Compound	Space group	System	Method	Remark	Result	experiment
amorphous SiO2 with 4.1 OH per nm²	-	band of the rock of CH3 bonded to N (the 3rd highest in wavenumber of 4 such; one mode per cell) at the reacting site before the step O-H* + O-SiMe2(NMe2)* → (O)2SiMe2* + HNMe2 (earlier: SiMe2(NMe2)2 binds at O-H and loses NMe2 as HNMe2), 1.5 nm² cell	DFT-PBEsol	such values missed their lab check in r2SCAN+rVV10; one small patch, and a learned potential made the glass	harmonic wavenumber 1069 cm^-1	-
anatase titanium dioxide	-	complex formed by a fluorine-for-oxygen substitution and an aluminum-for-titanium substitution, net charge 0 e	DFT-r2SCAN	-	O Bader charge (one atom, 2.0 Å from the defect center) -1.27 e; average Bader charge of 2 O atoms 2.1 Å from the defect center -1.26 e; O Bader charge (one atom, 2.2 Å from the defect center) -1.27 e; Ti Bader charge (one atom, 2.6 Å from the defect center) 2.31 e; O Bader charge (one atom, 2.8 Å from the defect center) -1.27 e; Ti Bader charge (one atom, 3.0 Å from the defect center) 2.32 e	-
W adatom on Ir(111)	-	unreacted on the surface	RPBE	the same calculation in r2SCAN+rVV10 missed its lab check	binding energy relative to the free atom (positive = bound) 6.13 eV	-
α-alumina	R-3c	aluminum vacancy defect, net magnetization 2 μB (q = +1), 3 μB (q = 0), metastable geometry for q = 0	HISS + one-dimensional multiphonon theory with HSE06 coupling	a lower electronic state was found; the carrier changes its orbital on the way; one vibration describes it poorly; from an extrapolated curve; other routes probably dominate; such values missed their lab check badly, and real capture can be far faster	σ_n (direct multiphonon, 300 K, q = +1) 5.1e-16 cm²	-
La/Al co-doped SrTiO3 perovskite (1 La replacing Sr and 1 Al replacing Ti per 4 f.u.)	-	lowest arrangement found, (111) film at +2% biaxial strain, space group P1, pseudocubic axes a ≤ b ≤ c, single domain at 0 K and fixed strain	DFT (LDA)	the same calculation in r2SCAN+rVV10 missed its lab check; functionals disagree on how polar it is; for one orientation of the dopants; the cell is polar, so this may be a frozen ferroelectric's response; r2SCAN+rVV10 missed a lab check of how strain shifts anatase's soft mode; omits the quantum motion that keeps real SrTiO3 non-polar	induced out-of-plane polarisation at a field of 1 MV/cm, in the softer sense 11.55 μC/cm2; out-of-plane energy storage density at 1 MV/cm (softer polarity) 4.92 J/cm³	-
reaction cyclo[C(CH3)CH2CH2CHCH]* → MeCpH* + H* on Ru(0001)	-	MeCpH: 1-methylcyclopentadiene	rev-vdW-DF2	-	stretched C-H bond length in the TS geometry (bond breaking) 1.41 angstrom; abs(ν_imag) at the TS, rigid slab 635 cm^-1; Bader charge on the adsorbate in the transition state (net) -0.32 e; change in forward activation energy on including zero-point energy -0.11 eV	-
IGZO	P2/m	indium vacancy defect, ordered cation arrangement, at the In site with 6 O nearest neighbours, mean distance 2.19 Å, net magnetization 2 μB in charge state -1 and 1 μB in charge state -2	DFT-HSE06	one charge is never the lowest (negative U); such values missed their lab check	effective harmonic phonon energy of the q = -1 potential energy curve in the -1/-2 configuration coordinate diagram 27 meV; reorganization energy in charge state -2, from the optimized geometry of charge state -1 1.18 eV; Huang–Rhys factor in charge state -2, starting from the geometry of charge state -1 32; effective harmonic phonon energy of the q = -2 potential energy curve in the -1/-2 configuration coordinate diagram 33 meV	-
scandium-doped Hf0.5Zr0.5O2 in the polar Pca2_1 phase, Sc on 6.25% of cation sites with compensating V_O on 1.56% of O sites	-	(111) thin film, in-plane biaxial strain 0%, one Hf15Zr15Sc2O63 quasirandom supercell, homogeneous ferroelectric switching along the polar/spacer layer-exchange path	r2SCAN+rVV10	this method missed its lab check; real films switch at far lower fields	intrinsic coercive field from the maximum slope of the switching path, forward 11.8 MV/cm; intrinsic coercive field from the maximum slope of the switching path, backward 11.4 MV/cm	-
decomposition of adsorbed SiH to H and Si adatoms over silicon-terminated PtSi(011) (lattice constants ordered b < a < c)	-	-	harmonic transition-state theory on r2SCAN+rVV10//rev-vdW-DF2	the same calculation in rev-vdW-DF2 missed its lab check on barriers	log10(k_f/s⁻¹) at 200 °C 8.5; log10(k_f/s⁻¹) at 300 °C 9.4; log10(k_f/s⁻¹) at 400 °C 9.9; log₁₀(k_−1/s⁻¹), reverse step, per site with θ = 1 for each reacting adsorbate, T = 300 °C 4.5	-
indium antimonide-I	-	magnesium-for-indium substitution	HSE06 + a hydrogenic model with r2SCAN's band mass	an unsure finite-size correction; spin-orbit coupling matters here, and is left out; this method missed its lab check	(-1/0) charge transition level above the VBM 0.02 eV; (-1/0) charge transition level below the CBM 0.35 eV	InSb (F-43m): defect level above the valence band = 0.0099 eV (for Mg, acceptor)
β-silicon nitride	P6_3/m	complex formed by a nitrogen vacancy defect and a titanium-for-silicon substitution, charge -1, on the N site with 3 Si at 1.73 Å, atom: Ti with 3 N at 1.96 to 2.08 Å and 1 Si at 2.51 Å, part of the defect	r2SCAN ΔSCF	such values missed their lab check, which had only other elements	Ti 2p binding energy minus that of titanium substituting for silicon in charge state 0 -1.85 eV; initial-state term of ΔE_B(Ti 2p) (reference: Ti on the Si site, defect charge 0) -1.38 eV; final-state screening term in ΔE_B(Ti 2p) relative to Ti_Si(q = 0) -0.47 eV	-
Re on Se's site in free-standing monolayer 2H-WSe2	-	-	rev-vdW-DF2	such values missed their lab check	(0/+1) charge transition level above the VBM 0.09 eV; (0/+1) charge transition level below the CBM 1.51 eV; (+1/0) charge transition level relative to the vacuum level -5.22 eV; (-1/0) charge transition level above the VBM 1.30 eV; (-1/0) charge transition level below the CBM 0.30 eV; (0/-1) charge transition level relative to the vacuum level -4.02 eV	-